Within MACE-MPA-0 (machine-learned potential), HfZrO (No. 65) is found to have an excess enthalpy over a mechanical mixture of P42/mnm Zr<sub>2</sub>O and P42/mnm Hf<sub>2</sub>O of -5.295 meV per atom.
Within PET-OMat-S (machine-learned potential), a neutral C vacancy (next to 3 Cr and 3 Ti) in Ti3CrC4 (R-3m) (32-atom cell, from the pure elements) is found to have a ΔE<sub>f</sub> of -0.40 eV.